First-principles data

- (101) face of α-cristobalite (SiO2) bearing 4.9 single silanols (≡Si–OH) per square nanometre, reaction O-TaCl4* + H2 → O-TaHCl3* + HCl (co-reactant's ligand exchange; following O-H* + TaCl5 → O-TaCl4* + HCl; the grafted Ta is bonded to one O and one OH of the surface), in-plane supercell area of 1.63 nm²: r2SCAN+rVV10 (remark: charges from the smooth valence density) q_Bader(reacting Ta) at the TS 2.54 e, q_Bader(reacting Cl) at the TS -0.40 e